At the MACE-MPA-0+D3(BJ) (machine-learned potential) level, a freestanding sheet of Nb2Mo2O11 in R-3m (1 layer thick) shows a cleavage energy of 0.51 J/m2.
At the LDA level, the Pd5Au4Ag2(100) surface in P-1 (4.8 Å slab) (remark: doubtful) shows a density of states within about 0.2 eV of the Fermi level of 0.774 states/eV per atom.